Within r²SCAN+rVV10, tetragonal SmTe$_2$ [P4/nmm, no. 129] (remark: metallic, and in good metals electrons carry most of the heat) is found to have a B/G of 2.21, a longitudinal sound velocity v$_L$ of 3.68 km/s, a transverse speed of sound of 1.95 km/s, an average sound velocity of 2.18 km/s, a Debye temperature of 210 K and a glass limit of κ$_{lat}$ of 0.44 W m-1 K-1.